Computed values

| Compound | Symmetry | Case | Functional | Theoretical band gap [eV] |
|---|---|---|---|---|
| tetragonal Zn2Rh2Mg | P4/mbm | (100) face, film thickness 6.9 Å | HSE06 | 0.00 |